First-principles data

Task: estimate the LDA result for a Ga_Al center in tetragonal nickel monoaluminide (NiAl) (I4₁/amd) (site fraction 1/18) (remark: doubtful: it includes the strain energy of another functional's geometry).
Answer: substitution energy 0.37 eV

Task: estimate the rVV10 result for monoclinic CaCdI₄ (calcium cadmium iodide) (C2/m).
Answer: mean electron mass 0.27 electron masses

Task: estimate the HSE06 result for monoclinic Ca₄LaY₃Te₇S (C2/m) (dopant pair: middle).
Answer: density of states within about 0.4 eV of the Fermi level 0.369 states/eV per atom

Q: What does rVV10 give for monoclinic SiTeI (C2/m)?
A: The energy of formation is -0.30 eV per atom.